At the DFT-r2SCAN level, the sulfur–vacancy complex (S_O–V_O) in beta-gallia (lowest-energy configuration for each charge state) (remark: the pair may not be bound; its two charges lie on unlike sites or axes; not checked against measurements) shows a (4+/2+) CTL above the VBM of 0.22 eV, a pressure coefficient of ε(+4/+2) − E_V of 1 meV/GPa and a rate of change with pressure of E_C − E_T for the (+4/+2) level of 44 meV/GPa.
According to r²SCAN with HSE06 band edges, nickel replacing indium in InAlP₂ (No. 115) (dopant-favourable growth limit, (Δμ_Ni, Δμ_In) = (-0.66, -0.45) eV with respect to the elements) (remark: an unsure finite-size correction; not checked against measurements) has a charge-state -3 formation energy (E_F at the VB maximum) of 7.24 eV.